Calculated properties

amorphous SiO₂ surface model (OH coverage = 4.1 nm⁻²), band of the O-H stretch of weakly hydrogen-bonded OH bonded to Si (2 modes per cell) at the reacting site before the step O-H* + O-MoOCl3* → (O)2MoOCl2* + HCl (earlier: MoOCl4 binds at O-H and loses Cl as HCl), computational cell 1.5 nm² in area | PBEsol (remark: not checked against measurements; one small patch, and a learned potential made the glass; rough, from few k-points) | absolute IR intensity A per cell (E ∥ surface, both directions summed) 800 km/mol